[DFT (PBEsol)] MgBeSnPbAs4 in I-4, no. 82: elastic Debye temperature = 250.8 K